Task: estimate the r2SCAN meta-GGA result for O interstitial defect in a low-density amorphous InGaZnO₄ network (5.53 g cm⁻³) (at a site where it rests at charge 0 as a peroxide ion, with O bonded to Zn at 2.00 Å, Ga at 2.05 Å, In at 2.38 Å, and O bonded to Zn at 1.97 Å, Zn at 2.11 Å, Fermi level at the conduction band minimum, against ½O2) (remark: a learned potential made the glass; not checked against measurements, and a related check on crystals missed; one site in one model).
Answer: formation energy at charge 0 0.87 eV

Task: estimate the DD-PBE0 result for interstitial O in amorphous In-Zn oxide (In:Zn = 1:1) (at a site where it rests at charge 0 as a peroxide ion, with O bonded to Zn at 2.12 Å, In at 2.19 Å, and O bonded to In at 2.25 Å, In at 2.34 Å, In at 2.55 Å, Fermi level at the conduction band minimum, against ½O2) (remark: a learned potential made the glass; not checked against measurements, and a related check on crystals missed; one site in one model).
Answer: formation energy at charge 0 0.66 eV

Task: estimate the rev-vdW-DF2 result for Ni(NO) adsorbed on the Al/Ni termination of NiAl(110) (remark: this method missed its lab check).
Answer: ΔE_f [Ni(s), NH₃(g), H₂O(g), H₂(g) reference] 2.88 eV

Task: estimate the rev-vdW-DF2 result for CH₃CH₂C(O)CHCCHC on Ru(0001) (remark: this method missed its lab check).
Answer: formation energy w.r.t. CH₄(g) + H₂O(g) + H₂(g) 5.44 eV

Q: What does r2SCAN+rVV10//rev-vdW-DF2 give for TiN adsorbed on N/Ti-terminated TiN(100) (remark: the same calculation in rev-vdW-DF2 missed its lab check)?
A: The formation energy w.r.t. Ti(s) + NH₃(g) + H₂(g) is 1.11 eV.

Q: What does rev-vdW-DF2 give for SiH₂CH₂CHCH₂(ads) on NiSi₂(111) with Si termination (remark: this method missed its lab check)?
A: The formation energy w.r.t. CH₄(g) + SiH₄(g) + H₂(g) is 1.61 eV.

Q: What does rev-vdW-DF2 give for O adatom on Ir(111) precovered with 5.8 O atoms per nm² (periodic surface cell of 1.03 square nanometres) (remark: this method missed its lab check on clean surfaces)?
A: The energy of formation from H₂O(g) and H₂(g) is 0.85 eV and the ΔE_ads relative to the clean surface (positive = weaker adsorption) is 0.41 eV.

Task: estimate the optB88-vdW//rev-vdW-DF2 result for P2(ads) on NbSi₂(101̄2) with Si termination (remark: the same calculation in rev-vdW-DF2 missed its lab check; the surface itself rearranges).
Answer: energy of formation from PH₃(g) and H₂(g) -2.67 eV

Task: estimate the r2SCAN meta-GGA result for the O-site F dopant in amorphous InGaZnO (In/Ga/Zn = 1/2/1) (on the oxygen site formerly bound to gallium at 1.88 Å, zinc at 2.03 and 2.12 Å and indium at 2.32 Å, Fermi energy at the conduction band edge, with respect to ½F₂ and ½O₂) (remark: a learned potential made the glass; not checked against measurements; one site in one model; includes a lasting rearrangement of the glass).
Answer: formation energy at charge +1 -0.78 eV

Q: What does r2SCAN+rVV10//rev-vdW-DF2 give for O adatom on the Rh(111) surface with an initial CO areal density of 9.9 nm⁻² (periodic surface cell of 1.01 square nanometres) (remark: the same calculation in rev-vdW-DF2 missed its lab check on clean surfaces; the slab's lower magnetic state isn't used)?
A: The energy of formation from H₂O(g) and H₂(g) is 0.72 eV and the ΔE_ads relative to the clean surface (positive = weaker adsorption) is 0.56 eV.

Task: estimate the RPBE//rev-vdW-DF2 result for CH₃C(O)CHC(CH₂)O adsorbed on the Ni/Si termination of NiSi(111) (remark: the same calculation in rev-vdW-DF2 missed its lab check).
Answer: formation energy w.r.t. CH₄(g) + H₂O(g) + H₂(g) 5.76 eV

Q: What does RPBE//rev-vdW-DF2 give for HfI₂ adsorbed on the Hf/N termination of HfN(100) (remark: the same calculation in rev-vdW-DF2 missed its lab check)?
A: The formation energy w.r.t. Hf(s) + HI(g) + H₂(g) is -3.16 eV.

Task: estimate the r2SCAN+rVV10//rev-vdW-DF2 result for the TiCl adsorbate on the silicon-terminated (111) face of C54-structured TiSi₂ already covered by 8.8 additional silicon atoms per square nanometer (periodic surface cell of 1.36 square nanometres) (remark: the same calculation in rev-vdW-DF2 missed its lab check on clean surfaces).
Answer: formation energy w.r.t. Ti(s) + HCl(g) + H₂(g) -2.70 eV and ΔE_ads relative to the clean surface (positive = weaker adsorption) -0.18 eV

Q: What does optB88-vdW//rev-vdW-DF2 give for chain-C6 adsorbed on Ni-terminated δ-Ni2Si(100) (axes b < a < c) (chain-C6: a chain of bare carbon atoms) (remark: the same calculation in rev-vdW-DF2 missed its lab check)?
A: The energy of formation from CH₄(g) and H₂(g) is 11.27 eV.

Task: estimate the RPBE//rev-vdW-DF2 result for Ta(CH₃O)N_ad on N-term. ε-TaN(101̄1) (remark: the same calculation in rev-vdW-DF2 missed its lab check).
Answer: E_f [Ta(s)/CH₄(g)/H₂O(g)/NH₃(g)/H₂(g) references] -0.78 eV

Task: estimate the optB88-vdW//rev-vdW-DF2 result for Mo(CO)₄ on Mo(110) (remark: the same calculation in rev-vdW-DF2 missed its lab check).
Answer: ΔE_f [Mo(s), CH₄(g), H₂O(g), H₂(g) reference] 3.33 eV

Task: estimate the HSE06 (relaxed in HSE06) result for one excess H2O in molecular or dissociated (2 OH) form in a-InGaZnO (In/Ga/Zn = 2/1/1) (at a site beside a void where it rests at charge 0 as two hydroxyls, with O bonded to In at 2.14 Å, In at 2.14 Å, and O bonded to Zn at 2.06 Å, In at 2.12 Å, Fermi level at the conduction band minimum, against water vapour) (remark: a learned potential made the glass; not checked against measurements, and a related check on crystals missed; without dispersion; one site in one model).
Answer: formation energy at charge 0 -0.85 eV

Task: estimate the HISS result for near-interface V_O, monoclinic ZrO₂(001) on amorphous SiO₂ (1.5 Å into the monoclinic ZrO2 from interface 1, at a site bonded to 3 Zr, Fermi level at the VBM of monoclinic ZrO2, against O2 molecules) (remark: one site in one model; includes a wider rearrangement of the stack; not checked against measurements).
Answer: formation energy of the defect with charge q = +2 -1.77 eV

Q: What does r2SCAN meta-GGA give for vacant Ga site near the interface of pseudomorphic Al₀.₅Ga₀.₅N on GaN(0001) (6.0 Å into the Al0.5Ga0.5N from interface 2, the N face, (000-1), of GaN against Al0.5Ga0.5N, at a site bonded to 4 N, Fermi level at the VBM of GaN, against α-Ga) (remark: one site in one model; not checked against measurements)?
A: The formation energy of the defect with charge q = 0 is 7.42 eV, the formation energy of the defect with charge q = -1 is 8.13 eV and the formation energy of the defect with charge q = -2 is 9.26 eV.

Q: What does HISS give for an O vacancy near the interface of amorphous Al2O3 on amorphous SiO2 (4.5 Å into the amorphous SiO2 from interface 2, at a site bonded to 2 Si, Fermi level at the VBM of amorphous Al2O3, against O2 molecules) (remark: one site in one model; not checked against measurements)?
A: The formation energy of the defect with charge q = +1 is 2.36 eV and the formation energy of the defect with charge q = 0 is 6.00 eV.

Q: What does RPBE//rev-vdW-DF2 give for HCO adsorbed on Al-terminated θ-CuAl2(001) (remark: the same calculation in rev-vdW-DF2 missed its lab check)?
A: The formation energy w.r.t. CH₄(g) + H₂O(g) + H₂(g) is 1.11 eV.

Q: What does rev-vdW-DF2 give for Mo(cyclo[CCHCHCHCHCH]) adsorbed on Si-terminated hexagonal MoSi2(10-11) (remark: this method missed its lab check)?
A: The formation energy w.r.t. Mo(s) + CH₄(g) + H₂(g) is 5.73 eV.

Q: What does HSE06 (relaxed in HSE06) give for interstitial oxygen in amorphous gallium zinc oxide (Ga:Zn = 2:1) (at a site where it rests at charge 0 as a peroxide ion, with O bonded to Zn at 1.94 Å, Ga at 2.20 Å, and O bonded to Ga at 1.90 Å, Zn at 2.00 Å, Fermi level at the conduction band minimum, against ½O2) (remark: a learned potential made the glass; not checked against measurements, and a related check on crystals missed; one site in one model)?
A: The formation energy at charge 0 is 1.07 eV, the formation energy at charge -1 is 0.22 eV and the formation energy at charge -2 is -1.51 eV.

Q: What does HISS give for interstitial O in non-crystalline Ga₂O₃ (site relaxing to a peroxide at q = 0, d(O–Ga) = 1.88, 2.08 Å on the first O and 1.88, 2.01 Å on the second, E_F = E_CBM, μ_O = ½E(O₂)) (remark: a learned potential made the glass; not checked against measurements, and a related check on crystals missed; a single hole may be bound too weakly; one site in one model; a lower form of another sort isn't counted)?
A: The formation energy at charge -1 is -0.81 eV.

Q: What does HISS give for a defect of charge +2 consisting of holes self-trapped as a peroxide in an amorphous oxide of indium, gallium and zinc in the atomic ratio 1:3:2 (within a few Å of an O site at E_V, initially d(O–Zn) = 1.89, 1.98 Å and d(O–In) = 2.04 Å, E_F = E_C, vs. defect-free film) (remark: a learned potential made the glass; not checked against measurements, and a related check on crystals missed; one site in one model)?
A: The formation energy at charge +2 is 4.52 eV.

Task: estimate the optB88-vdW//rev-vdW-DF2 result for Si(CH₃)₂ on W(110) (remark: the same calculation in rev-vdW-DF2 missed its lab check).
Answer: formation energy w.r.t. CH₄(g) + SiH₄(g) + H₂(g) -0.67 eV

Q: What does rev-vdW-DF2 give for CH3C(N)NCH(CH)CH2 adsorbed on Al/Co-terminated CoAl(110) (remark: this method missed its lab check)?
A: The formation energy w.r.t. CH₄(g) + NH₃(g) + H₂(g) is 4.74 eV.

Task: estimate the r2SCAN meta-GGA result for V_C× in WC in P6̄m2, hexagonal (remark: not checked against measurements).
Answer: E_f (diamond reference) 2.63 eV

Task: estimate the HISS result for the O-site Cl dopant in amorphous InGaZnO (In/Ga/Zn = 1/3/6) (mean over sites, E_F = E_CBM, vs. ½Cl₂ and ½O₂) (remark: a learned potential made the glass; not checked against measurements; some of its traps are shallow in r2SCAN, and may ionise in a larger cell).
Answer: formation energy at charge -1 2.40 eV

Task: estimate the DD-PBE0 result for interstitial molecular N₂ in amorphous indium gallium oxide (In:Ga = 1:2) (site next to a void, relaxing at q = 0 to an N₂ molecule with no N–metal bonds, Fermi level at the CBM, referenced to gas-phase N₂) (remark: a learned potential made the glass; not checked against measurements; without dispersion; one site in one model; includes a lasting rearrangement of the glass).
Answer: formation energy at charge 0 1.92 eV

Task: estimate the r2SCAN meta-GGA result for one Cl atom replacing one O atom in amorphous In-Zn oxide (In:Zn atomic ratio 1:3) (fourfold oxygen site, bonds before substitution 1.97, 1.99 and 2.06 Å to Zn and 2.22 Å to In, ε_F at the CBM, ½Cl₂ and ½O₂ as references) (remark: a learned potential made the glass; not checked against measurements; one site in one model).
Answer: formation energy at charge +1 0.89 eV

Q: What does HSE06 hybrid DFT give for the O-site N dopant in amorphous InGaZnO (In/Ga/Zn = 4/1/1) (fourfold oxygen site, In–O bonds of 2.12, 2.15, 2.17 and 2.20 Å before substitution, ε_F at the CBM, ½N₂ and ½O₂ as references) (remark: a learned potential made the glass; not checked against measurements, and a related check on crystals missed; one site in one model)?
A: The formation energy at charge +1 is 5.41 eV and the formation energy at charge -1 is 4.16 eV.